Within DFT (r2SCAN), orthorhombic AlScSr$_2$S$_5$ in Cmc2$_1$ (remark: signs depend on the cell's orientation) is found to have a piezo coefficient d15 of 4.0 pC/N, a piezo coefficient d24 of -0.3 pC/N, a piezo coefficient d31 of -0.6 pC/N, a piezo coefficient d32 of 3.8 pC/N and a piezo coefficient d33 of -0.4 pC/N. cubic IrBiS in P2$_1$3 was studied in DFT (r2SCAN) (remark: signs depend on the cell's orientation), where its piezo coefficient d14 equals -0.6 pC/N. Within DFT (r2SCAN), tetragonal Cu$_2$Sr$_2$TeSF$_2$ in P4mm (remark: signs depend on the cell's orientation) is found to have a piezo coefficient d15 of 2.1 pC/N, a piezo coefficient d31 of -0.1 pC/N and a piezo coefficient d33 of 1.5 pC/N. monoclinic SnFeLaSrO$_6$ in Pc was studied in r2SCAN+U and HSE06 (remark: signs depend on the cell's orientation), where its piezo coefficient d31 equals -0.5 pC/N, its piezo coefficient d32 equals 0.4 pC/N, its piezo coefficient d33 equals 0.3 pC/N and its piezo coefficient d35 equals -0.7 pC/N. Within r2SCAN+rVV10 and r2SCAN, monoclinic Al$_2$Cu$_2$Te$_3$S in C2 (remark: signs depend on the cell's orientation) is found to have a piezo coefficient d34 of 1.6 pC/N and a piezo coefficient d36 of -0.1 pC/N. triclinic Sr$_2$B$_5$O$_9$(OH)·H$_2$O in P1 was studied in DFT (r2SCAN) (remark: signs depend on the cell's orientation), where its piezo coefficient d11 equals 3.1 pC/N, its piezo coefficient d12 equals -0.8 pC/N, its piezo coefficient d13 equals 0.1 pC/N, its piezo coefficient d14 equals 0.9 pC/N, its piezo coefficient d15 equals 3.5 pC/N and its piezo coefficient d16 equals -3.3 pC/N. tetragonal Sn$_2$RuNiNb$_2$ in I$\bar{4}$2d was studied in DFT (r2SCAN) (remark: signs depend on the cell's orientation), where its piezo coefficient d14 equals 15.9 pC/N and its piezo coefficient d36 equals 16.5 pC/N. triclinic Be$_2$(BO$_3$)(OH)·H$_2$O in P1 was studied in r2SCAN+rVV10 and r2SCAN (remark: signs depend on the cell's orientation), where its piezo coefficient d11 equals 0.7 pC/N, its piezo coefficient d12 equals -0.4 pC/N, its piezo coefficient d13 equals -0.6 pC/N, its piezo coefficient d14 equals 1.3 pC/N, its piezo coefficient d15 equals 15.0 pC/N and its piezo coefficient d16 equals 0.8 pC/N. Within r2SCAN+rVV10 and r2SCAN, In2S3 in Cc (remark: signs depend on the cell's orientation) is found to have a piezo coefficient d31 of -2.2 pC/N, a piezo coefficient d32 of -1.6 pC/N, a piezo coefficient d33 of 4.8 pC/N and a piezo coefficient d35 of 3.3 pC/N. Within r2SCAN+U and HSE06, rhombohedral Fe$_2$BiYO$_6$ in R3 (remark: signs depend on the cell's orientation) is found to have a piezo coefficient d11 of 3.6 pC/N, a piezo coefficient d14 of -3.8 pC/N, a piezo coefficient d15 of 18.4 pC/N, a piezo coefficient d22 of 2.8 pC/N, a piezo coefficient d31 of 0.2 pC/N and a piezo coefficient d33 of 16.2 pC/N. Within r2SCAN+rVV10 and PBEsol+U, monoclinic In$_4$MnZnS$_8$ in Cm (remark: signs depend on the cell's orientation) is found to have a piezo coefficient d31 of -0.7 pC/N, a piezo coefficient d32 of -1.0 pC/N, a piezo coefficient d33 of 1.2 pC/N and a piezo coefficient d35 of 1.7 pC/N. orthorhombic MgSrBaAs$_2$ in Cmc2$_1$ was studied in r2SCAN+rVV10 and r2SCAN (remark: signs depend on the cell's orientation), where its piezo coefficient d15 equals -1.3 pC/N, its piezo coefficient d24 equals -21.3 pC/N, its piezo coefficient d31 equals -0.3 pC/N, its piezo coefficient d32 equals -9.1 pC/N and its piezo coefficient d33 equals 7.6 pC/N. BiIrSe in P213 was studied in DFT (r2SCAN) (remark: signs depend on the cell's orientation), where its piezo coefficient d14 equals -1.4 pC/N. Within r2SCAN+rVV10 and r2SCAN, hexagonal Ca$_3$As$_2$P in P$\bar{6}$2m (remark: signs depend on the cell's orientation) is found to have a piezo coefficient d11 of -0.3 pC/N. monoclinic V$_3$Ba$_2$O$_9$ in P2$_1$ was studied in PBEsol+U (remark: signs depend on the cell's orientation), where its piezo coefficient d14 equals -4.0 pC/N, its piezo coefficient d16 equals 3.0 pC/N, its piezo coefficient d21 equals 16.4 pC/N, its piezo coefficient d22 equals -10.1 pC/N, its piezo coefficient d23 equals 0.7 pC/N and its piezo coefficient d25 equals 0.4 pC/N. ZnGaAlF6 in P312 was studied in DFT (r2SCAN) (remark: signs depend on the cell's orientation), where its piezo coefficient d14 equals 9.5 pC/N and its piezo coefficient d22 equals -11.7 pC/N. Within r2SCAN+rVV10 and r2SCAN, tetragonal Sn$_2$CdMgAs$_4$ in I$\bar{4}$ (remark: signs depend on the cell's orientation) is found to have a piezo coefficient d14 of -1.9 pC/N, a piezo coefficient d15 of 0.9 pC/N, a piezo coefficient d31 of 0.7 pC/N and a piezo coefficient d36 of -0.3 pC/N. Within r2SCAN+rVV10 and r2SCAN, triclinic Ag$_2$SrSiSe$_3$S in P1 (remark: signs depend on the cell's orientation) is found to have a piezo coefficient d11 of 1.6 pC/N, a piezo coefficient d12 of -2.0 pC/N, a piezo coefficient d13 of 3.2 pC/N, a piezo coefficient d14 of -1.3 pC/N, a piezo coefficient d15 of 13.4 pC/N and a piezo coefficient d16 of 4.3 pC/N. Within DFT (r2SCAN), tetragonal BeZn$_3$O$_4$ in I$\bar{4}$2m (remark: signs depend on the cell's orientation) is found to have a piezo coefficient d14 of -8.5 pC/N and a piezo coefficient d36 of -7.7 pC/N. hexagonal TiS$_2$ in P6$_3$mc was studied in r2SCAN+rVV10 and r2SCAN (remark: signs depend on the cell's orientation), where its piezo coefficient d15 equals -2.6 pC/N, its piezo coefficient d31 equals 0.1 pC/N and its piezo coefficient d33 equals 3.5 pC/N. Within r2SCAN+rVV10 and r2SCAN, triclinic TiAg$_2$BaSe$_3$S in P1 (remark: signs depend on the cell's orientation) is found to have a piezo coefficient d31 of 5.4 pC/N, a piezo coefficient d32 of 3.8 pC/N, a piezo coefficient d33 of -6.2 pC/N, a piezo coefficient d34 of -5.8 pC/N, a piezo coefficient d35 of 3.5 pC/N and a piezo coefficient d36 of 18.6 pC/N. cubic Fe$_4$MnZnO$_8$ in F$\bar{4}$3m was studied in r2SCAN+U and HSE06 (remark: signs depend on the cell's orientation), where its piezo coefficient d14 equals 1.5 pC/N. tetragonal GaInZnTe$_4$ in I$\bar{4}$ was studied in r2SCAN+rVV10 and r2SCAN (remark: signs depend on the cell's orientation), where its piezo coefficient d14 equals 4.3 pC/N, its piezo coefficient d15 equals 1.6 pC/N, its piezo coefficient d31 equals 0.5 pC/N and its piezo coefficient d36 equals 2.7 pC/N. CuZn3InS5 in P1 was studied in DFT (r2SCAN) (remark: signs depend on the cell's orientation), where its piezo coefficient d11 equals 2.7 pC/N, its piezo coefficient d12 equals -1.7 pC/N, its piezo coefficient d13 equals -1.7 pC/N, its piezo coefficient d14 equals 0.0 pC/N, its piezo coefficient d15 equals 0.2 pC/N and its piezo coefficient d16 equals -0.1 pC/N. Within DFT (r2SCAN), BaYMgNbO6 in P1 (remark: signs depend on the cell's orientation) is found to have a piezo coefficient d31 of 2.8 pC/N, a piezo coefficient d32 of -1.1 pC/N, a piezo coefficient d33 of -5.1 pC/N, a piezo coefficient d34 of 4.6 pC/N, a piezo coefficient d35 of 0.1 pC/N and a piezo coefficient d36 of -0.9 pC/N. tetragonal Ga$_2$FeS$_4$ in I$\bar{4}$2m was studied in r2SCAN and HSE06 (remark: signs depend on the cell's orientation), where its piezo coefficient d14 equals -1.6 pC/N and its piezo coefficient d36 equals 1.3 pC/N. orthorhombic NiBaF$_4$ in Cmc2$_1$ was studied in r2SCAN+U and HSE06 (remark: signs depend on the cell's orientation), where its piezo coefficient d15 equals -0.1 pC/N, its piezo coefficient d24 equals 27.8 pC/N, its piezo coefficient d31 equals 3.4 pC/N, its piezo coefficient d32 equals -0.8 pC/N and its piezo coefficient d33 equals -8.0 pC/N. ZnInAlTe3Se in P1 was studied in r2SCAN+rVV10 and r2SCAN (remark: signs depend on the cell's orientation), where its piezo coefficient d31 equals -0.3 pC/N, its piezo coefficient d32 equals -0.3 pC/N, its piezo coefficient d33 equals 0.5 pC/N, its piezo coefficient d34 equals -0.4 pC/N, its piezo coefficient d35 equals 0.2 pC/N and its piezo coefficient d36 equals -3.5 pC/N. cubic IrMnTiGe in F$\bar{4}$3m was studied in DFT (r2SCAN) (remark: signs depend on the cell's orientation), where its piezo coefficient d14 equals -4.5 pC/N.